Calculated properties

At the PET-OMat-S (machine-learned potential) level, Pb7S4Se3 (No. 166) (R-3m chemical order, 14% hetero-pairs) shows a formation energy of -0.56 eV per atom.

According to PBEsol, hexagonal zinc(II) sulfide has a density of 4.203 g/cm³, a mean distance to the nearest neighbour of 2.320 Å, a lattice constant a of 3.784 Å, a lattice constant c of 6.210 Å and a mean distance from the S site to its 4 nearest neighbours of 2.321 Å. Experiment gives it a density of 4.089 g/cm³ (wurtzite 2H, X-ray density) and a = 3.823, c = 6.256 Å (2H wurtzite, pure end member of linear composition fit).